Crystal; Symmetry; System; Theory; Remark; Highest direction-averaged hole power factor (PF), modeled by a fit to full matrix elements [μW/(cm K²)]
cubic In1 Li1 Nb1 Rh1; #216; carriers: holes; a model fitted to full electron-phonon transport (PBEsol, on bands fitted to HSE06's, with spin-orbit coupling); -; 64
tetragonal Be2 Cd1 Hg1 Te4; #121; carriers: holes; a model fitted to full electron-phonon transport (PBEsol, on bands fitted to HSE06's, with spin-orbit coupling); -; 6.7
beta-gallium selenide; -; carriers: holes; a model fitted to full electron-phonon transport (PBEsol, on bands fitted to HSE06's, with spin-orbit coupling); -; 7.0
rhombohedral Hf1 O3 Sn1; #148; carriers: holes; a model fitted to full electron-phonon transport (PBEsol, on bands fitted to HSE06's); -; 3.8
SrZnOTe; P3m1; carriers: holes; a model fitted to full electron-phonon transport (PBEsol, on bands fitted to HSE06's, with spin-orbit coupling); -; 3.7
orthorhombic N2 P1 Sm1; #59; -; a model fitted to full electron-phonon transport (PBEsol, on bands fitted to HSE06's); -; 6.5
cubic Al1 In7 P8; #216; -; a model fitted to full electron-phonon transport (PBEsol, on bands fitted to HSE06's, with spin-orbit coupling); -; 21
ZnBe3Se4; P-43m; carriers: holes; a model fitted to full electron-phonon transport (PBEsol, on bands fitted to HSE06's, with spin-orbit coupling); -; 14
orthorhombic S2 Te1 Y2; #71; carriers: holes; a model fitted to full electron-phonon transport (PBEsol, on bands fitted to HSE06's, with spin-orbit coupling); -; 3.7
In2GaAlTe4; P3m1; carriers: holes; a model fitted to full electron-phonon transport (PBEsol, on bands fitted to HSE06's, with spin-orbit coupling); -; 6.9
tetragonal Ge1 Hg2 Se4; #82; carriers: holes; a model fitted to full electron-phonon transport (PBEsol, on bands fitted to HSE06's, with spin-orbit coupling); -; 9.7
GaGeAsS; P-6m2; carriers: holes; a model fitted to full electron-phonon transport (PBEsol, on bands fitted to HSE06's, with spin-orbit coupling); -; 13
tetragonal Bi2 O1 S2; #129; carriers: holes; a model fitted to full electron-phonon transport (PBEsol, on bands fitted to HSE06's, with spin-orbit coupling); -; 21
αII-vanadyl phosphate; -; carriers: holes; a model fitted to full electron-phonon transport (PBEsol, on bands fitted to HSE06's, with spin-orbit coupling); -; 3.9
alpha-GeTe; R3m; carriers: holes; a model fitted to full electron-phonon transport (PBEsol, on bands fitted to HSE06's, with spin-orbit coupling); not converged; 58
tetragonal B1 O4 V1; #82; carriers: holes; a model fitted to full electron-phonon transport (PBEsol, on bands fitted to HSE06's, with spin-orbit coupling); -; 11
β-silicon carbide; -; -; a model fitted to full electron-phonon transport (PBEsol, on bands fitted to HSE06's, with spin-orbit coupling); not converged; 120
CdBe3Te4; I-42m; carriers: holes; a model fitted to full electron-phonon transport (PBEsol, on bands fitted to HSE06's, with spin-orbit coupling); -; 9.8